Computed values

Crystal  Space group  Theory  Result
RbMgAlF6  Imma  r2SCAN  Vzz at the Rb nucleus -0.54 ×10²¹ V/m²; rubidium electric field gradient (EFG) asymmetry parameter 0.96; Rb quadrupolar coupling magnitude 1.74 MHz; highest Rb NQR frequency 0.998 MHz; Vzz at the Mg nucleus -1.10 ×10²¹ V/m²; magnesium electric field gradient (EFG) asymmetry parameter 0.28
Ni4Cu4Ga  I4/mmm  r2SCAN  Vzz at the Ni nucleus 1.51 ×10²¹ V/m²; nickel electric field gradient (EFG) asymmetry parameter 0.26; Ni quadrupolar coupling magnitude 5.92 MHz; highest Ni NQR frequency 2.99 MHz; Vzz at the Cu nucleus -2.08 ×10²¹ V/m²; copper electric field gradient (EFG) asymmetry parameter 0.72
RbTl2MoBr6  P21/c  r²SCAN+U+rVV10  Vzz at the Mo nucleus -0.56 ×10²¹ V/m²; molybdenum electric field gradient (EFG) asymmetry parameter 0.39; Mo quadrupolar coupling magnitude 0.298 MHz; highest Mo NQR frequency 0.087 MHz
AgAlBr3Cl  P1  r²SCAN+rVV10  Vzz at the Ag nucleus -2.01 ×10²¹ V/m²; silver electric field gradient (EFG) asymmetry parameter 0.52; Vzz at the Al nucleus -0.50 ×10²¹ V/m²; aluminum electric field gradient (EFG) asymmetry parameter 0.65; Al quadrupolar coupling magnitude 1.77 MHz; highest Al NQR frequency 0.497 MHz
Y3Zn  Cmcm  r2SCAN  Vzz at the Zn nucleus 5.17 ×10²¹ V/m²; zinc electric field gradient (EFG) asymmetry parameter 0.06; Zn quadrupolar coupling magnitude 15.2 MHz; highest Zn NQR frequency 4.57 MHz
ScAu3  Pmmn  r2SCAN  Vzz at the Sc nucleus 0.64 ×10²¹ V/m²; scandium electric field gradient (EFG) asymmetry parameter 0.49; Sc quadrupolar coupling magnitude 3.43 MHz; highest Sc NQR frequency 0.717 MHz
Tl2NiVF6  Fm-3m  r²SCAN+U  Vzz at the Tl nucleus 0.00 ×10²¹ V/m²; Vzz at the Ni nucleus 0.00 ×10²¹ V/m²; Vzz at the V nucleus 0.00 ×10²¹ V/m²; Vzz at the F nucleus 8.70 ×10²¹ V/m²; fluorine electric field gradient (EFG) asymmetry parameter 0.00
Pt3Zn2Al  P-3m1  r2SCAN  Vzz at the Zn nucleus -0.33 ×10²¹ V/m²; zinc electric field gradient (EFG) asymmetry parameter 0.00; Zn quadrupolar coupling magnitude 0.969 MHz; highest Zn NQR frequency 0.291 MHz; Vzz at the Al nucleus 0.51 ×10²¹ V/m²; aluminum electric field gradient (EFG) asymmetry parameter 0.00